Q: What does SG4 give for Ba7N2Sb3 in I4/mmm (pressurized to 1.5 GPa)?
A: The density of states within about 0.4 eV of the Fermi energy is 0.487 states/eV per atom.

Task: estimate the r2SCAN+D3(BJ) result for C14H12N2Se4 in P-1.
Answer: density of states within about 0.4 eV of the Fermi energy 0.092 states/eV per atom

Q: What does r2SCAN+rVV10 give for Zr2WMoS8 in Pmm2?
A: The density of states within about 0.4 eV of the Fermi energy is 0.511 states/eV per atom.

Q: What does HSE06 give for molybdenum iridium silicide (MoIrSi) in Pnma (lattice parameters set to MoCoSi values)?
A: The density of states within about 0.4 eV of the Fermi energy is 0.418 states/eV per atom.

Task: estimate the optB88-vdW result for the V-Pt-Al compound VPt2Al4 in R-3m (remark: not the ground state).
Answer: density of states within about 0.4 eV of the Fermi energy 0.493 states/eV per atom and maximum local spin moment 1.976 μB

Task: estimate the LDA result for Fe10AlGa5 in Immm.
Answer: density of states within about 0.4 eV of the Fermi energy 0.968 states/eV per atom, near-E_F spin polarization -56.93 % and maximum local spin moment 1.975 μB

Task: estimate the PBEsol result for the Ca-Mg-Zn compound Ca8Mg5Zn in Cmmm (pressurized to 2 GPa).
Answer: density of states within about 0.4 eV of the Fermi energy 0.788 states/eV per atom

Task: estimate the WC result for Mg5Ag6Pb in Immm.
Answer: density of states within about 0.4 eV of the Fermi energy 0.278 states/eV per atom

Task: estimate the r2SCAN result for In3Sb2Te in P6_3/mmc.
Answer: density of states within about 0.4 eV of the Fermi energy 0.422 states/eV per atom

Task: estimate the HSEsol result for C6HfSi2Ta3 in P3m1.
Answer: density of states within about 0.4 eV of the Fermi energy 0.184 states/eV per atom

Task: estimate the LDA result for HfSe2Te2Zr in P-3m1.
Answer: density of states within about 0.4 eV of the Fermi energy 0.252 states/eV per atom

Q: What does OFR2 give for the Ru-Co-Ir compound Ru4CoIr7 in C2 (ε_[010] = -3.6%, uniaxial)?
A: The density of states within about 0.4 eV of the Fermi energy is 0.982 states/eV per atom.

Task: estimate the HSE06 result for Hf3O5 in C2/c (on the lattice of Ti3O5) (remark: doubtful: the average over energy may be far from the value at the Fermi level itself, and can even change the other way).
Answer: density of states within about 0.4 eV of the Fermi energy 0.165 states/eV per atom

Task: estimate the r2SCAN result for indium sulfide (In3S4) in Fd-3m ((001) in-plane biaxial strain of +1%).
Answer: density of states within about 0.4 eV of the Fermi energy 0.331 states/eV per atom and avg. in-plane stress (+ = tension) 0.500 GPa

Q: What does r2SCAN give for calcium titanium oxide (CaTi2O4) in Cmcm (strained +3% in shear between [100] and [001])?
A: The density of states within about 0.4 eV of the Fermi energy is 0.426 states/eV per atom, the E_strain is 3.070 meV/atom and the shear stress τ is 3.029 GPa.

Task: estimate the vdW-DF-C09 result for AsP3Sb4Y8 in I4/mmm.
Answer: density of states within about 0.4 eV of the Fermi energy 0.139 states/eV per atom

Task: estimate the PBEsol result for NbCoGe in Pnma (+2.25% uniaxial strain along [001]).
Answer: density of states within about 0.4 eV of the Fermi energy 0.630 states/eV per atom, E_strain 5.128 meV/atom and uniaxial stress (+ tensile, − compressive) 5.303 GPa

Task: estimate the LDA result for tantalum molybdenum selenide (TaMo3Se8) in P-6m2 ((0001) in-plane biaxial strain of +0.8%).
Answer: density of states within about 0.4 eV of the Fermi energy 0.199 states/eV per atom

Task: estimate the r2SCAN result for the Pt-Ni compound Pt7Ni3 in C2/m (treated as non-magnetic).
Answer: density of states within about 0.4 eV of the Fermi energy 1.668 states/eV per atom and total energy relative to the FM-initialised calculation 158.4 meV per Ni atom

Q: What does PBEsol give for zirconium ruthenium cobalt germanide (ZrRuCoGe) in P4_2/mmc?
A: The density of states within about 0.4 eV of the Fermi energy is 0.481 states/eV per atom, the near-E_F spin polarization is 15.63 %, the maximum local spin moment is 0.900 μB and the E − E(F-43m ordering) is -15.92 meV/atom.

Task: estimate the PBEsol result for SrCaMgAl7 in P-4m2 (at 6 GPa).
Answer: density of states within about 0.4 eV of the Fermi energy 0.264 states/eV per atom

Task: estimate the BEEF-vdW result for C5Ge2Si7 in R3m (pressurized to 2 GPa).
Answer: density of states within about 0.4 eV of the Fermi energy 0.176 states/eV per atom

Task: estimate the HSE06+D3(BJ) result for STe2 in Fmm2 (remark: doubtful).
Answer: density of states within about 0.4 eV of the Fermi energy 0.223 states/eV per atom

Q: What does MS0 give for La4PtS2Se in Imma (Imma chemical order, 62% hetero-pairs)?
A: The density of states within about 0.4 eV of the Fermi energy is 0.654 states/eV per atom.